Calculated properties

Within HSE06 hybrid DFT, D022 VNi3 in #139 is found to have a lowest optical-branch frequency at the BZ center (negative for an imaginary mode) of 199.4 cm-1.